First-principles data

Cd5S4Te (I-4m2, tetragonal)
functional: HSE06 hybrid DFT
formation energy: -0.71 eV/atom

CdCu2GeS2Se2 (Pmn2_1, orthorhombic)
functional: r2SCAN meta-GGA
formation energy: -0.47 eV/atom